Simulation summary

In5GaSe6 in Cm, +1% biaxial strain in the (001) plane by N12-SX -> calculated band gap 1.1 eV
Ni$_3$AgSn$_2$Sb in Cm, -3% biaxial strain in the (100) plane by HISS -> calculated band gap 0.0 eV
BeSn$_2$ZnTe$_4$ in C2/m, -3% biaxial strain in the (001) plane by DFT (PBEsol) -> calculated band gap 0.0 eV
MgHg$_2$Be$_2$Se$_5$ in I$\bar{4}$m2 by HSE06 hybrid DFT -> calculated band gap 1.7 eV